[r²SCAN with semicore states] InGaZnO4 with an amorphous structure, O atom (bonded to 2 In, 1 Ga and 1 Zn at 1.89 to 2.25 Å), undefected host, quenched structure no. 4 (remark: such values missed their lab check; a learned potential made the glass): ¹⁷O quadrupole coupling constant (C_Q) = 2.59 MHz